First-principles data

With r2SCAN-D4//ωB97X-D3(BJ), we obtain for the gas-phase reaction Al(CH3CH(CH3)O)(CH3)2 + Si(NH2)(OSiH3)3 → Al(NHSi(OSiH3)3)(CH3CH(CH3)O)(CH3) + CH4 (second reactant: a molecular model of an amino group on oxide; surface modeled: silicon oxynitride) (remark: not checked against measurements) an activation enthalpy at 298 K (from separated reactants, singlet path) of -22.7 kJ/mol. With ωB97M-V//ωB97X-D3(BJ), we obtain for the gas-phase formation of Ta(CH3O)I4 and HI from TaI5 and CH3OH by protonolysis (remark: this method missed its lab check on activation energies) an activation enthalpy at 298 K (from separated reactants, singlet path) of -9.1 kJ/mol. Calculations on the gas-phase reaction WF6 + Si(OOH)(OSiH3)3 → W(OOSi(OSiH3)3)F5 + HF (second reactant: a molecular model of a hydroperoxide; surface modeled: silica) with PBE0-D3(BJ)//ωB97X-D3(BJ) (remark: not checked against measurements) yield an activation enthalpy at 298 K (from separated reactants, singlet path) of 69.8 kJ/mol. With ωB97M-V//PBE0-D3(BJ), we obtain for the gas-phase reaction MoCpMe(CO)3 + H2 → MoCpH(CO)3 + CH4 (remark: not checked against measurements; oxidative addition wasn't searched) an activation enthalpy at 298 K (one step, from separated reactants) of 200.5 kJ/mol, a Gibbs energy of activation at 298 K and 1 bar (one step, from separated reactants) of 230 kJ/mol, a Gibbs energy of activation at 500 K and 1 bar (one step, from separated reactants) of 252 kJ/mol and a Gibbs energy of activation at 700 K and 1 bar (one step, from separated reactants) of 274 kJ/mol. Calculations on the gas-phase reaction S(NEtMe)2 → S(NHMe)(NEtMe) + C2H4 with ωB97M(2)//PBE0-D3(BJ) (remark: not checked against measurements) yield an activation enthalpy at 298 K (one step) of 283.2 kJ/mol. With PBE0-D3(BJ)//ωB97X-D3(BJ), we obtain for the gas-phase reaction SiCl3(CH2CH2CH3) + cyclo[OSiH2OSiH2] → SiCl2(CH2CH2CH3)(OSiH2OSiH2Cl) (second reactant: a molecular model of a siloxane ring of two Si; surface modeled: silica) (remark: not checked against measurements) an activation enthalpy at 298 K (from separated reactants, singlet path) of 29.5 kJ/mol. Calculations on the gas-phase reaction Si(NEt2)(OMe)3 → Si(NHEt)(OMe)3 + C2H4 with PBE0-D3(BJ) (remark: not checked against measurements) yield an activation enthalpy at 298 K (one step) of 281.6 kJ/mol and an activation entropy at 298 K and 1 bar (one step) of -8 J/(mol K). Calculations on the formation of OsO2(NH2O)(OH) from OsO4 and NH3 via gas-phase addition with PBE0-D3(BJ)//ωB97X-D3(BJ) (remark: not checked against measurements) yield an activation enthalpy at 298 K (from separated reactants, singlet path) of 144.7 kJ/mol. With PW6B95-D3(BJ)//ωB97X-D3(BJ), we obtain for the gas-phase formation of MoO2(NH2NH)Cl and HCl from MoO2Cl2 and N2H4 by protonolysis (remark: the same calculation in ωB97M-V missed its lab check on activation energies) an activation enthalpy at 298 K (from separated reactants, singlet path) of 19.3 kJ/mol. Calculations on the gas-phase reaction SiHF3 → SiF2 + HF with optB88-vdW//PBE0-D3(BJ) (remark: the same calculation in ωB97M-V missed its lab check on main-group barriers) yield an activation enthalpy at 298 K (one step) of 326.9 kJ/mol. With r2SCAN-D4//ωB97X-D3(BJ), we obtain for the gas-phase abstraction In(CH3)3 + CH3 → In(CH2)(CH3)2 + CH4 (remark: the same calculation in ωB97M-V missed its lab check on activation energies) an activation enthalpy at 298 K (from separated reactants, doublet path) of 35.0 kJ/mol. Calculations on the ligand redistribution MoO2Cl2(g) + Al(CH3)3(g) → MoO2(CH3)Cl(g) + Al(CH3)2Cl(g) with CCSD(T)//ωB97X-D3(BJ) (remark: not checked against measurements; its basis overbinds saddles with such heavy atoms, so the barrier is probably too low) yield an activation enthalpy at 298 K (from separated reactants, singlet path) of -33.5 kJ/mol. Calculations on gas-phase silyl group transfer between BCl3 and Si2H6 producing BCl2SiH3 and SiH3Cl with PBE0-D3(BJ)//ωB97X-D3(BJ) (remark: not checked against measurements) yield an activation enthalpy at 298 K (from separated reactants, singlet path) of 139.3 kJ/mol. Calculations on the gas-phase reaction MoO2Br2 + cyclo[OSiH2OSiH2] → MoO2(OSiH2OSiH2Br)Br (second reactant: a molecular model of a siloxane ring of two Si; surface modeled: silica) with PW6B95-D3(BJ)//ωB97X-D3(BJ) (remark: not checked against measurements) yield an activation enthalpy at 298 K (from separated reactants, singlet path) of -5.7 kJ/mol. With ωB97M(2)//PBE0-D3(BJ), we obtain for the gas-phase reaction Sn(iBu)4 → SnH(iBu)3 + Me2C=CH2 (remark: not checked against measurements) an activation enthalpy at 298 K (one step) of 295.3 kJ/mol. With r2SCAN-D4//PBE0-D3(BJ), we obtain for the gas-phase reaction BH2(NEtMe) → BH + HNEtMe (remark: not checked against measurements; the saddle lies below the separated products; the program warned about an electronic state) an activation enthalpy at 298 K (one step) of 428.2 kJ/mol. With CCSD(T)//PBE0-D3(BJ), we obtain for the gas-phase reaction NbBr5 + NH3 → NbBr4(NH2) + HBr (remark: not checked against measurements; the barrier from the reactants' complex may be much higher) an activation enthalpy at 298 K (one step, from separated reactants) of 33.4 kJ/mol. With ωB97M-V//PBE0-D3(BJ), we obtain for the gas-phase reaction SnMe3(NiPr2) → SnHMe3 + iPrN=CMe2 (remark: not checked against measurements) an activation enthalpy at 298 K (one step) of 234.6 kJ/mol, a Gibbs energy of activation at 298 K and 1 bar (one step) of 237 kJ/mol, a Gibbs energy of activation at 500 K and 1 bar (one step) of 238 kJ/mol and a Gibbs energy of activation at 700 K and 1 bar (one step) of 239 kJ/mol. With PW6B95-D3(BJ)//ωB97X-D3(BJ), we obtain for the gas-phase insertion SiCl4 + SiF2 → SiCl3SiClF2 (remark: the same calculation in ωB97M-V missed its lab check on activation energies) an activation enthalpy at 298 K (from separated reactants, singlet path) of 60.5 kJ/mol. Calculations on the gas-phase reaction Pb(OiPr)4 → Pb(OH)(OiPr)3 + propene with r2SCAN-D4//ωB97M-V (remark: not checked against measurements) yield an activation enthalpy at 298 K (one step) of 222.5 kJ/mol. With r2SCAN-D4//ωB97X-D3(BJ), we obtain for the gas-phase oxidative addition of H2O to W(CO)5 to form WH(OH)(CO)5 (remark: the same calculation in ωB97M-V missed its lab check on activation energies) an activation enthalpy at 298 K (from separated reactants, singlet path) of 72.2 kJ/mol. Calculations on the gas-phase reaction TeEt2 → TeHEt + C2H4 with r2SCAN-D4//PBE0-D3(BJ) (remark: not checked against measurements; the program warned about an electronic state) yield an activation enthalpy at 298 K (one step) of 213.7 kJ/mol. Calculations on the formation of MoH(OH)F4 from MoOF4 and H2 via gas-phase addition with ωB97M-V//ωB97X-D3(BJ) (remark: not checked against measurements) yield an activation enthalpy at 298 K (from separated reactants, singlet path) of 227.6 kJ/mol. With ωB97M-V//ωB97X-D3(BJ), we obtain for the vapor-phase abstraction reaction of GaF3 with hydrogen atoms producing GaF2 and HF (remark: this method missed its lab check on activation energies) an activation enthalpy at 298 K (from separated reactants, doublet path) of 23.6 kJ/mol. With r2SCAN+rVV10//PBE0-D3(BJ), we obtain for the gas-phase reaction SiH2F2 → SiHF + HF (remark: the same calculation in ωB97M-V missed its lab check on main-group barriers; the saddle lies below the separated products) an activation enthalpy at 298 K (one step) of 361.9 kJ/mol. Calculations on the gas-phase protolysis Ir(EtCp)(chd) + HCOOH → Ir(HCOO)(chd) + EtCpH (EtCpH: 1-ethylcyclopentadiene, chd: 1,3-cyclohexadiene) with PW6B95-D3(BJ)//ωB97X-D3(BJ) (remark: the same calculation in ωB97M-V missed its lab check on activation energies) yield an activation enthalpy at 298 K (from separated reactants, singlet path) of 144.2 kJ/mol. With PBE0-D3(BJ)//ωB97X-D3(BJ), we obtain for the gas-phase formation of SiHCl2NHC(CH3)3 and H2 from SiH2Cl2 and (CH3)3CNH2 by protonolysis (remark: the same calculation in ωB97M-V missed its lab check on activation energies) an activation enthalpy at 298 K (from separated reactants, singlet path) of 113.8 kJ/mol. With r2SCAN-D4//ωB97X-D3(BJ), we obtain for the gas-phase protolysis MoH2Cp2 + HI → MoH2CpI + CpH (remark: the same calculation in ωB97M-V missed its lab check on activation energies; the saddle lies below the separated products) an activation enthalpy at 298 K (from separated reactants, singlet path) of 68.4 kJ/mol. Calculations on the gas-phase abstraction Ir(EtCp)(cod) + H → Ir(cyclo[C(CHCH3)CHCHCHCH])(cod) + H2 (cod: 1,5-cyclooctadiene) with PBE0-D3(BJ)//ωB97X-D3(BJ) (remark: the same calculation in ωB97M-V missed its lab check on activation energies) yield an activation enthalpy at 298 K (from separated reactants, doublet path) of 2.0 kJ/mol.